r²SCAN, intrinsic part, bands filled at 300 K gives PaGeSb [P4/nmm, tetragonal] a spin-Hall conductivity (SHC) at the r²SCAN level of -250 ħ/e S/cm and a r2SCAN spin Hall conductivity with spin polarization parallel to the spin current of 223 ħ/e S/cm.
r²SCAN, intrinsic part, bands filled at 300 K predicts that Ta3TiC2 [Pm, monoclinic] has a spin-Hall conductivity (SHC) at the r²SCAN level of -739 ħ/e S/cm and a r2SCAN spin Hall conductivity with spin polarization parallel to the spin current of 228 ħ/e S/cm.
r²SCAN, intrinsic part, bands filled at 300 K predicts that PtLiSe [F-43m, cubic] has a spin-Hall conductivity (SHC) at the r²SCAN level of 85 ħ/e S/cm and a r2SCAN spin Hall conductivity with spin polarization parallel to the spin current of 0 ħ/e S/cm.
r²SCAN, intrinsic part, bands filled at 300 K gives Bi4Ta19Y4Sb6O4 [P1, triclinic] a spin-Hall conductivity (SHC) at the r²SCAN level of -228 ħ/e S/cm and a r2SCAN spin Hall conductivity with spin polarization parallel to the spin current of 310 ħ/e S/cm.
r²SCAN, intrinsic part, bands filled at 300 K predicts that IrScTe [Pnma, orthorhombic] has a spin-Hall conductivity (SHC) at the r²SCAN level of 26 ħ/e S/cm and a r2SCAN spin Hall conductivity with spin polarization parallel to the spin current of 93 ħ/e S/cm.
r²SCAN, intrinsic part, bands filled at 300 K predicts that Nb2TaLiHO3 [P4/mmm, tetragonal] (remark: without its moments) has a spin-Hall conductivity (SHC) at the r²SCAN level of -645 ħ/e S/cm and a r2SCAN spin Hall conductivity with spin polarization parallel to the spin current of 107 ħ/e S/cm.
r²SCAN, intrinsic part, bands filled at 300 K gives Bi2Mg [Cmcm, orthorhombic] a spin-Hall conductivity (SHC) at the r²SCAN level of 587 ħ/e S/cm and a r2SCAN spin Hall conductivity with spin polarization parallel to the spin current of 228 ħ/e S/cm.
r²SCAN, intrinsic part, bands filled at 300 K gives WMoIrB2 [Imm2] a spin-Hall conductivity (SHC) at the r²SCAN level of 22 ħ/e S/cm and a r2SCAN spin Hall conductivity with spin polarization parallel to the spin current of 267 ħ/e S/cm.